At the TPSS level, a nanosheet of HRhS2 [Pmn21, orthorhombic] (N = 2 layers) shows a CBM depth below vacuum of 4.7 eV.

According to PET-OMat-S (machine-learned potential), Au4Cu [I4/m, tetragonal] has a modulus of rigidity (Hill average) of 11.89 GPa, an E_Hill of 34.64 GPa, a ν_VRH of 0.457, a polycrystalline longitudinal sound velocity of 2.989 km/s, an aggregate shear-wave velocity VS of 0.842 km/s and an elastic-constant Debye temperature TD of 111.5 K.

At the HSEsol level, nickel incorporated on the iron sublattice (Ni_Fe) in Fe2Co2Al7 [C2/m, monoclinic] (1 out of 6) (remark: doubtful: the run may have ended in a false, metastable or unconverged electronic or spin state) shows an average DOS within approximately ±0.4 eV of the Fermi level of 0.164 states/eV per atom, a degree of spin polarisation around EF of 12.19 %, a total magnetic moment per cell of 14.51 Bohr magnetons and a largest atomic spin magnetic moment of 2.393 Bohr magnetons.

At the HISS level, the (11-20) InGa2AlP4 surface [P3m1, trigonal] (7.8-Å-thick slab) (remark: doubtful: it includes the strain energy of another functional's geometry) shows a surface energy of 0.8 J/m^2.

According to DFT (PBEsol), the (100) surface of AgAlTe2 [Pmn21] (8.8 Å film) has a surface energy of 0.2 J/m^2.

According to N12, cadmium incorporated on the tin sublattice (Cd_Sn) in stannite-type Cu2HgSnTe4 (1 out of 4) has a calculated energy separation between the highest filled and lowest empty states of 0.000 eV.

According to hybrid DFT (HSE06), a neutral vacancy on the zirconium sublattice (V_Zr) in Cs2ZrO3 [Cmcm, orthorhombic] (cell size N_atoms = 36) has a calculated widest band gap in the vicinity of the Fermi level of 1.683 eV, a calculated energy separation between the highest filled and lowest empty states of 0.611 eV, a total magnetic moment per cell of 4 Bohr magnetons and a largest atomic spin magnetic moment of 0.988 Bohr magnetons.

According to HISS, the (111) PuRh3 surface [Pm-3m, cubic] (11.4-Å-thick slab) (remark: doubtful: it includes the strain energy of another functional's geometry) has a surface energy of 0.9 J/m^2.

According to DFT (r2SCAN), neutral antisite gallium on the scandium sublattice (Ga_Sc) (13-fold site) in Sc6NiGa2 [P-62m, hexagonal] (cell size N_atoms = 27) (remark: doubtful) has a total magnetic moment per cell of 8.389 Bohr magnetons.

At the WC level, the (110) ordered Sn0.8Ge0.2Te surface [I4, tetragonal] (13.9-Å-thick slab) (remark: doubtful: it includes the strain energy of another functional's geometry) shows a surface energy of 0.3 J/m^2.

According to hybrid DFT (HSE06), gold incorporated on the tin sublattice (Au_Sn) in Ca2SnO4 [Pbam, orthorhombic] (1 out of 4) (remark: doubtful) has a calculated widest band gap in the vicinity of the Fermi level of 1.611 eV. When undoped Ca2SnO4 (Pbam) is measured, the band gap is 5.05 eV.

According to DSH, a neutral vacancy on the titanium sublattice (V_Ti) (site 1 of 2) in SrPbTi2O6 [P-1, triclinic] (cell size N_atoms = 40) (remark: doubtful: the moment doesn't fit the electron count, so bands are partly filled on this k-mesh) has a calculated widest band gap in the vicinity of the Fermi level of 2.527 eV, a calculated energy separation between the highest filled and lowest empty states of 0.000 eV, a total magnetic moment per cell of 1 Bohr magnetons and a largest atomic spin magnetic moment of 0.929 Bohr magnetons. Measurements on Pb0.5Sr0.5TiO3 (alloy) find an optical gap of 3.55 eV (film).

At the DFT (r2SCAN) level, a neutral vacancy on the indium sublattice (V_In) (site 2 of 2) in Pd12In3Sb [P4/mmm, tetragonal] (cell size N_atoms = 32) shows an average nearest-neighbor outward relaxation at the defect site of -0.034 Å and a largest displacement of a host atom of 0.084 Å.

According to DFT (r2SCAN), the (100) W2RuPt surface [I4/mmm, tetragonal] (7.8-Å-thick slab) (remark: doubtful) has an average DOS within approximately ±0.2 eV of the Fermi level of 0.862 states/eV per atom.

At the DFT (r2SCAN) level, selenium incorporated on the oxygen sublattice (Se_O) in Ti6O [P-31c, trigonal] (1 out of 6) shows a lattice parameter a of 5.132 Å, a unit cell dimension c of 9.640 Å, an average distance from the impurity site to the 6 nearest atoms of 2.388 Å and a relative change in volume per atom of 3.185 %.

According to DFT (r2SCAN), InAuCuBi [P3m1, trigonal] has a volume per atom of 22 Å^3/atom.